| Compound | System | Theory | Remark | Result |
|---|---|---|---|---|
| thermal ALD of CuAl on Al/Cu-terminated η2-CuAl(001) (axes b < c < a) from Cu(dmap)2, then AlCl3, then H2 | doses: 10 Pa for 2 s then 100 Pa for 10 s then 100 Pa for 10 s, with 5 s purges, dmap: 1-dimethylamino-2-propoxide | a mean-field microkinetic model on RPBE//rev-vdW-DF2 (worse than guessing on published processes) | this model missed its lab check; growth from the precursor alone may be false; the precursor already loosens a ligand as it lands; the model has no sink for the precursor's carbon, so any that stays limits growth; saturation is unsure, as dense layers rebuild the surface; unlimited, CVD-like growth from an endless supply of gas, off the film's composition, with solid C favoured | net Al growth per cycle (200 °C) 0.00 atoms/nm²; net Cu growth per cycle (200 °C) 0.82 atoms/nm²; net Al growth per cycle (300 °C) 0.00 atoms/nm²; net Cu growth per cycle (300 °C) 82 atoms/nm²; net Al growth per cycle (400 °C) 0.00 atoms/nm²; net Cu growth per cycle (400 °C) 3600 atoms/nm² |
| three-step Ni(Me-AMD)2/Al(CH3)2Cl/H2 thermal ALD process for Ni2Al3 on Al-terminated Ni2Al3(10-11) | doses: 10 Pa for 2 s then 100 Pa for 10 s then 100 Pa for 10 s, with 5 s purges, Me-amd: N,N'-dimethylacetamidinate | a mean-field microkinetic model on RPBE//rev-vdW-DF2 (worse than guessing on published processes) | this model missed its lab check; growth from the precursor alone may be false; the precursor already loosens a ligand as it lands; the model has no sink for the precursor's carbon, so any that stays limits growth; saturation is unsure, as dense layers rebuild the surface; the cycles deposit an excess of the co-reactant's metal, with solid C favoured; the co-reactant alone keeps depositing its own metal | net Al growth per cycle (400 °C) 85 atoms/nm²; net Ni growth per cycle (400 °C) 0.11 atoms/nm² |
| thermal ALD of RuAl on Al/Ru-terminated RuAl(110) from Ru(dmbd)(CO)3, then AlH(CH3)2 | doses: 10 Pa for 2 s then 100 Pa for 10 s, with 5 s purges, dmbd: 2,3-dimethylbutadiene | a mean-field microkinetic model on optB88-vdW//rev-vdW-DF2 (worse than guessing on published processes) | this model missed its lab check; the model has no sink for the precursor's carbon, so any that stays limits growth; the cycles deposit an excess of the co-reactant's metal, with solid C favoured; the co-reactant alone keeps depositing its own metal | net Al growth per cycle (200 °C) 2.1 atoms/nm²; net Ru growth per cycle (200 °C) 0.0098 atoms/nm²; net Al growth per cycle (300 °C) 400 atoms/nm²; net Ru growth per cycle (300 °C) 0.025 atoms/nm²; net Al growth per cycle (400 °C) 2300 atoms/nm²; net Ru growth per cycle (400 °C) 0.00 atoms/nm² |